According to harmonic transition-state theory on rev-vdW-DF2, CHCHC(a) → CCHC(a) + H(a) on the Rh(111) surface with a preadsorbed nitrogen density of 4.0 atoms/nm² (surface cell area 1.01 nm²) (remark: this method missed its lab check on clean surfaces' barriers; the layer rearranges into a higher form than its reference, and a lower one may exist) has a log10 of the forward rate constant in s⁻¹ (200 °C) of 4.7, a log10 of the forward rate constant in s⁻¹ (300 °C) of 6.2, a log10 of the forward rate constant in s⁻¹ (400 °C) of 7.3 and a log10 of the backward rate constant in s⁻¹ (300 °C, per site at unit coverages) of 10.0.
According to HSE06, B on C's site next to B on C's site in 4H-SiC (space group P63mc) (4H polytype, charge -1, spin 1/2, on the quasi-cubic site of C and the quasi-cubic site of C, about Cs symmetry, nucleus: Si with 3 C at 1.88 to 1.91 Å and 1 B at 1.96 Å, 1.96 Å from the atom with the most spin, mean of 2 alike) (remark: the isotropic part lacks core polarization) has an isotropic ²⁹Si hyperfine coupling a of -56.7 MHz and an axial ²⁹Si hyperfine coupling b (A∥ = a + 2b) of -12.1 MHz.